Computed values

Within PET-OMat-S (machine-learned potential), TiNbN₂Br₂ (P6̄m2, no. 187) (remark: doubtful: it relaxed to a cell whose proportions differ from the given one's by over 8%; without LO-TO splitting) is found to have a highest zone-center phonon of 784 cm-1.
InTlPAs (Pmm2, no. 25) was studied in DFT-PBE, where its lowest optical phonon at the zone centre (negative if imaginary) equals 39.77 cm⁻¹.
LiAgP2Se6 (C2) (on the lattice of LiAgP2Te6) was studied in DFT-PBEsol, where its mean distance to the nearest neighbour equals 2.343 Å and its mean distance from the Se site to its first shell of neighbours equals 2.261 Å.
SnTiBa₂O₆ (P4/mmm, no. 123) (under biaxial strain of -2% in the (110) plane) was studied in DFT (r2SCAN), where its lattice constant a equals 5.729 Å, its lattice constant c equals 3.997 Å, its density equals 6.804 g/cm³, its mean distance to the nearest neighbour equals 2.148 Å, its shortest distance from Ti to its first shell of neighbours equals 1.939 Å and its longest distance from Ti to its first shell of neighbours equals 2.012 Å.